PET-MAD-S 1.6 (machine-learned potential) run on ordered ZrCuGe0.5Si0.5As in P-4m2, no. 115 finished: lowest zone-center optical phonon frequency (negative if imaginary) = 92.26 cm-1
hybrid DFT (HSE06) run on NiAgIn4 in P4/mmm, no. 123 finished: lowest zone-center optical phonon frequency (negative if imaginary) = 70.57 cm-1
DFT (PBEsol) run on TaWNb2P4 in Fmm2, no. 42 finished: lowest zone-center optical phonon frequency (negative if imaginary) = 118.9 cm-1, electron-phonon interaction constant lambda = 0.192, 300 K electron mean free path = 12.43 nm
DFT (PBEsol) run on In2GaSbAs2 in Imm2 finished: lowest zone-center optical phonon frequency (negative if imaginary) = 50.99 cm-1, κl,avg (300 K) = 13.45 W m-1 K-1, lattice thermal conductivity (κxx + κyy + κzz)/3 at 300 K with one isotope per element = 13.52 W m-1 K-1
PET-OMat-S (machine-learned potential) run on Ti3Zn2Ga in P4/mmm, no. 123, -1.5% biaxial strain parallel to (001) finished: lowest zone-center optical phonon frequency (negative if imaginary) = 100.8 cm-1
BEEF-vdW run on hexagonal Sb2Te in P-3m1, no. 164 finished: lowest zone-center optical phonon frequency (negative if imaginary) = 20.91 cm-1
HSE06+D3 run on CaMgVI6 in P312, no. 149, +2% biaxial strain parallel to (0001) finished: lowest zone-center optical phonon frequency (negative if imaginary) = 44.69 cm-1
DFT (r2SCAN) run on Fe2Pd4CuPt in Cmmm, no. 65, at 12 GPa finished: lowest zone-center optical phonon frequency (negative if imaginary) = 52.67 cm-1
PET-OMat-S (machine-learned potential) run on BiCuO4 in Cmmm, no. 65, +1% biaxial strain in (001), no Poisson relaxation finished: lowest zone-center optical phonon frequency (negative if imaginary) = 53.00 cm-1
hybrid DFT (HSE06) run on Mn3Si in Pm-3n, no. 223 (remark: doubtful) finished: lowest zone-center optical phonon frequency (negative if imaginary) = 59.06 cm-1
DFT (r2SCAN) run on CdTiTeO6 in P312 finished: lowest zone-center optical phonon frequency (negative if imaginary) = 89.51 cm-1
DFT (PBEsol) run on InB3P2As2 in Amm2, no. 38 finished: lowest zone-center optical phonon frequency (negative if imaginary) = 41.69 cm-1
DFT (PBEsol) run on YNi3Zn2 in Cmmm, no. 65 finished: lowest zone-center optical phonon frequency (negative if imaginary) = 94.54 cm-1, electron-phonon interaction constant lambda = 0.303, 300 K electron mean free path = 7.067 nm
SevenNet-l3i5 (machine-learned potential) run on ScTaGa in P4/nmm, no. 129 finished: lowest zone-center optical phonon frequency (negative if imaginary) = 78.83 cm-1
MACE-MPA-0 (machine-learned potential) run on Ti2Ag in I4/mmm, -1% uniaxial strain along [100] finished: lowest zone-center optical phonon frequency (negative if imaginary) = 111.9 cm-1
DFT (r2SCAN) run on LiSi2As3 in Imm2 finished: lowest zone-center optical phonon frequency (negative if imaginary) = 61.85 cm-1
PET-MAD-S 1.6+D3(BJ) (machine-learned potential) run on Ba5V4O15 in P-3m1, no. 164 finished: lowest zone-center optical phonon frequency (negative if imaginary) = -267.4 cm-1
DFT (PBEsol) run on SiCN2 in Pmn21, +2% biaxial strain in the (001) plane finished: lowest zone-center optical phonon frequency (negative if imaginary) = 118.2 cm-1, average high-frequency dielectric constant = 5.679, long-wavelength refractive index n∞ averaged over polarisation directions = 2.383
DFT (r2SCAN) run on W2B in I4/mcm, no. 140, uniaxial [100] strain of +3% finished: lowest zone-center optical phonon frequency (negative if imaginary) = -94.64 cm-1
DFT (PBEsol) run on V2MoCr in Fm-3m, +1.5% uniaxial strain along [110] finished: lowest zone-center optical phonon frequency (negative if imaginary) = 239.5 cm-1
hybrid DFT (HSE06) run on L12 VPt3, uniaxial [111] strain of -1% finished: lowest zone-center optical phonon frequency (negative if imaginary) = 122.9 cm-1
DFT (r2SCAN) run on K2Ag2TiSe4 in C222, no. 21 finished: lowest zone-center optical phonon frequency (negative if imaginary) = 27.81 cm-1, average high-frequency dielectric constant = 5.068, long-wavelength refractive index n∞ averaged over polarisation directions = 2.251
DFT (PBEsol) run on CoMoCu in P4/nmm, no. 129 finished: lowest zone-center optical phonon frequency (negative if imaginary) = 113.5 cm-1
MACE-MPA-0 (machine-learned potential) run on MgPt6Ga in P4/mmm finished: lowest zone-center optical phonon frequency (negative if imaginary) = 64.73 cm-1